Computed values

cubic BaSnO₃, neutral missing Sn atom (v_Sn), 40-atom supercell, referenced to the pure elements; MACE-MPA-0+D3(BJ) (machine-learned potential); defect formation energy: 9.82 eV
cubic Laves phase CaPt₂; DFT-PBEsol; density of states within about 0.4 eV of the Fermi level: 0.560 states/eV per atom
AlBNSb [R3m, rhombohedral], Zn substituting for Al (Zn_Al), 25% Zn doping; DFT-r2SCAN; lattice constant a: 3.409 Å; lattice constant c: 17.46 Å; mean distance from the doped site to its 3 nearest neighbours: 2.163 Å; change in volume per atom: 0.721 %
rosiaite (PbSb₂O₆); DFT-HSE06; theoretical smallest direct gap: 3.536 eV
9R Li [R-3m], (11-20) surface, 6.1 Å film; DFT-PBEsol; work function: 3.04 eV [lab value: Li (bcc, Im-3m): work function 2.9 eV (polycrystal, field emission)]
GeSi₃ [P3m1, trigonal]; DFT-HSE06; theoretical smallest direct gap: 1.361 eV
Ge₇Si₃ [Cm, monoclinic], neutral missing Ge atom (v_Ge) (site 6 of 7), supercell of 30 atoms; DFT-PBEsol; mean outward shift of the defect site's first shell of neighbours: -0.439 Å; largest shift of a host atom: 0.493 Å
MnP-type NiSi [Pnma, orthorhombic]; DFT-PBE; energy of formation: -0.50 eV per atom [lab value: formation enthalpy -89.6 kJ/mol (298 K)]
Cs₄Sn₃PbCl₁₂ [Im-3m, cubic]; PBE+D3(BJ) (remark: doubtful: it includes the strain energy of another functional's geometry); energy of mixing from CsPbCl3 and CsSnCl3 in the Pm-3m structure: 0.851 meV/atom
RuCoIrNiSi8 [P2/m]; DFT-PBE; energy of formation: -0.41 eV per atom
Sr₅Al₉ [R-3m, rhombohedral], neutral missing Sr atom (v_Sr) (18-fold site), supercell of 28 atoms; DFT-PBE; density of states within about 0.4 eV of the Fermi level: 0.493 states/eV per atom
LaSi2TaO8 [I-4m2], (100) surface, 10.3 Å film; PW91; ionization potential: 6.91 eV
Co₂PtNi₉ [P-3m1, trigonal]; DFT-PBE; density of states within about 0.4 eV of the Fermi level: 1.435 states/eV per atom; spin polarisation near the Fermi level: -67.86 %; largest spin moment on one atom: 1.828 μB
MnP-type RhGe, (001) slab, 9.7 Å thick film; DFT-PBE; mean distance to the nearest neighbour: 2.468 Å; distance between the film's outermost nuclei: 8.492 Å; shortest distance between two atoms: 2.457 Å
B₃Al₂As₅ [C2, monoclinic], (100) slab, 12.4 Å thick film; HSE06@PBE; electron affinity: 3.47 eV
WMoTe4 [C2/m]; DFT-PBE (remark: doubtful); hole mass (harmonic mean over directions): 1.437 m_e